DFT results

With DD-RSH-CAM, we obtain for Ba(Al) in InAl3As4 (P-43m) (an ordered alloy) a nearest-neighbour distance dNN of Ba (neighbour: As), charge +2 of 3.08 angstrom, a Ba off-site displacement, q = +2 of 0.95 angstrom, a nearest-neighbour distance dNN of Ba (neighbour: As), charge +1 of 2.97 angstrom, a Ba off-site displacement, q = +1 of 0.94 angstrom, a nearest-neighbour distance dNN of Ba (neighbour: As), charge 0 of 2.97 angstrom and a Ba off-site displacement, q = 0 of 0.83 angstrom.